According to HSE06, the mercury germanide Hg8Ge [I4/mmm] (on the lattice of Au8Ge) has a calculated band gap of 0.00 eV.